Crystal & Symmetry & Functional & Result \\
\hline
Hf₂Na₆O₇ & P1̄ & r2SCAN with spin–orbit coupling & valence spin splitting 0.00 meV; valence spin splitting coefficient α 0.00 eV Å; conduction spin splitting 0.00 meV; conduction spin splitting coefficient α 0.00 eV Å \\
SrAuSbTe3 & P21/m & r2SCAN with spin–orbit coupling & valence spin splitting 0.00 meV; valence spin splitting coefficient α 0.00 eV Å; conduction spin splitting 0.00 meV; conduction spin splitting coefficient α 0.00 eV Å \\
GeClF3 & P21 & r2SCAN with spin–orbit coupling & valence spin splitting 15 meV; conduction spin splitting 0.00 meV \\
Ra(H2PO2)2 & Ccce & r2SCAN with spin–orbit coupling & valence spin splitting 0.00 meV; valence spin splitting coefficient α 0.00 eV Å; conduction spin splitting 0.00 meV; conduction spin splitting coefficient α 0.00 eV Å \\
C₁₅H₁₄FNO₂ & C2 & r2SCAN with spin–orbit coupling & valence spin splitting 0.00 meV; conduction spin splitting 0.00 meV \\
Cu₂S₃Sr₂ & C2/m & r2SCAN with spin–orbit coupling & valence spin splitting 0.00 meV; valence spin splitting coefficient α 0.00 eV Å; conduction spin splitting 0.00 meV; conduction spin splitting coefficient α 0.00 eV Å \\
KCa2ReN4 & Pmn21 & r2SCAN with spin–orbit coupling & valence spin splitting 1 meV; conduction spin splitting 6 meV \\
F₄HKOTe & P2₁ & r2SCAN with spin–orbit coupling & valence spin splitting 5 meV; valence spin splitting coefficient α 0.06 eV Å; conduction spin splitting 27 meV; conduction spin splitting coefficient α 0.13 eV Å \\
AsF₃IRb & P1̄ & r2SCAN with spin–orbit coupling & valence spin splitting 0.00 meV; valence spin splitting coefficient α 0.00 eV Å; conduction spin splitting 0.00 meV; conduction spin splitting coefficient α 0.00 eV Å \\
BiO₃Y & C2/c & r2SCAN with spin–orbit coupling & valence spin splitting 0.00 meV; valence spin splitting coefficient α 0.00 eV Å; conduction spin splitting 0.00 meV; conduction spin splitting coefficient α 0.00 eV Å \\
B₂Ca₂MgO₆ & R3̄m & r2SCAN with spin–orbit coupling & valence spin splitting 0.00 meV; valence spin splitting coefficient α 0.00 eV Å; conduction spin splitting 0.00 meV; conduction spin splitting coefficient α 0.00 eV Å \\
O₆Se₂Sn & R3 & r2SCAN with spin–orbit coupling & valence spin splitting 3 meV; conduction spin splitting 61 meV \\
Cl₅FrK₄ & Immm & r2SCAN with spin–orbit coupling & valence spin splitting 0.00 meV; valence spin splitting coefficient α 0.00 eV Å; conduction spin splitting 0.00 meV; conduction spin splitting coefficient α 0.00 eV Å \\
GaO₅PbTa & C2/c & r2SCAN with spin–orbit coupling & valence spin splitting 0.00 meV; valence spin splitting coefficient α 0.00 eV Å; conduction spin splitting 0.00 meV; conduction spin splitting coefficient α 0.00 eV Å \\
LaNa₂NpO₆ & P2₁/c & r2SCAN with spin–orbit coupling & valence spin splitting 0.00 meV; valence spin splitting coefficient α 0.00 eV Å; conduction spin splitting 0.00 meV; conduction spin splitting coefficient α 0.00 eV Å \\
BiLaNa₂S₄ & P2/m & r2SCAN with spin–orbit coupling & valence spin splitting 0.00 meV; valence spin splitting coefficient α 0.00 eV Å; conduction spin splitting 0.00 meV; conduction spin splitting coefficient α 0.00 eV Å \\